First-principles data

| Formula | Symmetry | Case | Functional | Remark | Result | experiment |
|---|---|---|---|---|---|---|
| tetragonal C1 Ge1 Si1 Sn1 | P-4m2, tetragonal | - | DFT-r2SCAN | - | DOS near EF (about ±0.2 eV) 0.186 states/eV per atom | - |
| tetragonal ordered ScW0.5Mo0.5 | P4mm, tetragonal | - | DFT-r2SCAN | - | DOS near EF (about ±0.2 eV) 0.716 states/eV per atom; Fermi velocity averaged over the Fermi surface 3.465 10⁵ m/s; free-carrier plasma energy averaged over all directions 3.670 eV; ab-plane unscreened plasma frequency 4.140 eV; c-axis Drude plasma frequency 2.473 eV; orientationally averaged ρλ figure of merit 15.20 10⁻¹⁶ Ω m² | - |
| orthorhombic Al3 Cu1 Ru2 | Cmmm, orthorhombic | at 5 GPa | DFT-HSE06 | - | DOS near EF (about ±0.2 eV) 0.196 states/eV per atom | - |
| Be2Zn | Fd-3m | - | SCAN | - | DOS near EF (about ±0.2 eV) 0.119 states/eV per atom | - |
| cubic Co1 Mn1 Ni1 Zn1 | F-43m, cubic | - | DFT-HSE06 | - | DOS near EF (about ±0.2 eV) 0.477 states/eV per atom; spin polarization near the Fermi level -44.72 %; largest on-site spin moment 4.048 Bohr magnetons | - |
| VTaNbC3 | Imm2 | - | HISS+SOC | - | DOS near EF (about ±0.2 eV) 0.337 states/eV per atom | - |
| LiRuSb2O6 | R3 | - | DFT (LDA) | doubtful: it relaxed to a cell whose proportions differ from the given one's by over 8% | DOS near EF (about ±0.2 eV) 0.388 states/eV per atom | - |
| tetragonal Ca2 Ni1 | I4/mcm, tetragonal | in the unit cell of Ca2Rh | DFT-PBEsol | - | DOS near EF (about ±0.2 eV) 0.674 states/eV per atom; free-carrier plasma energy averaged over all directions 3.058 eV; ab-plane unscreened plasma frequency 2.874 eV; c-axis Drude plasma frequency 3.397 eV; orientationally averaged ρλ figure of merit 20.37 10⁻¹⁶ Ω m²; ρ0λ within the basal plane 23.65 10⁻¹⁶ Ω m² | - |
| CsPtH2 | Cmcm | on the lattice of FrPtH2 | r2SCAN+D3(BJ) | doubtful: the k-mesh, or the interpolation on it, may be too coarse | DOS near EF (about ±0.2 eV) 0.104 states/eV per atom | - |
| orthorhombic As1 Ga2 In2 N3 | Pmm2, orthorhombic | +1.2% (010) biaxial strain | HSE03 | - | DOS near EF (about ±0.2 eV) 0.087 states/eV per atom; strain energy 3.277 meV per atom; average in-plane stress (tensile positive) 2.701 GPa | - |
| tetragonal As2 Cu1 Ge1 | I-42d, tetragonal | - | DFT-PBEsol | - | DOS near EF (about ±0.2 eV) 0.480 states/eV per atom; Hill-averaged shear modulus GH 16.40 GPa; aggregate Young's modulus Y (VRH) 45.93 GPa; C11 87.49 GPa; C12 77.03 GPa; C13 66.35 GPa | - |
| orthorhombic Ir1 Rh1 Sr1 | Imma, orthorhombic | - | DFT-r2SCAN | - | DOS near EF (about ±0.2 eV) 0.912 states/eV per atom; free-carrier plasma energy averaged over all directions 3.987 eV; orientationally averaged ρλ figure of merit 13.16 10⁻¹⁶ Ω m² | - |
| orthorhombic C4 Nb1 Ti1 W2 | Pmm2, orthorhombic | - | DFT-r2SCAN | - | DOS near EF (about ±0.2 eV) 0.370 states/eV per atom | - |
| orthorhombic Al1 Cu3 | Pmmm, orthorhombic | - | DFT-r2SCAN | - | DOS near EF (about ±0.2 eV) 0.273 states/eV per atom; Fermi velocity averaged over the Fermi surface 10.78 10⁵ m/s; Hill-averaged shear modulus GH 46.50 GPa; aggregate Young's modulus Y (VRH) 126.4 GPa; νH 0.359; polycrystalline longitudinal sound velocity 5.327 km/s | Al1 Cu3 (bcc, Im-3m): Young's modulus 81.4 GPa (polycrystal, 873 K) |
| full-Heusler VRu2Si | - | at 10 GPa | DFT-PBEsol | not the ground state | DOS near EF (about ±0.2 eV) 0.822 states/eV per atom; Fermi velocity averaged over the Fermi surface 2.127 10⁵ m/s; spin polarization near the Fermi level 62.03 %; largest on-site spin moment 0.679 Bohr magnetons | - |
| tetragonal Al2 Pd4 Sc1 Ti1 | P4/mmm, tetragonal | - | DFT-r2SCAN | - | DOS near EF (about ±0.2 eV) 0.542 states/eV per atom | - |